Calculated properties

Q: What does PBEsol ΔSCF on r2SCAN+rVV10 geometries give for a surface Mo atom (bonded to 10 Mo, and to O of the adsorbate; 0.1 Å above the adsorbate-free surface's top heavy atom; one of 2 alike) beside intact adsorbed CO2 on adsorbate-free Mo (110) facet (coverage 0.89 per nm²) (remark: at best metastable, as a reacted form is lower)?
A: The Fermi-referenced Mo 3d5/2 XPS binding energy calibrated to a single measured peak is 227.85 eV and the molybdenum 3d5/2 core-electron binding energy shift (ΔCEBE) from the same level in the substrate is -0.04 eV.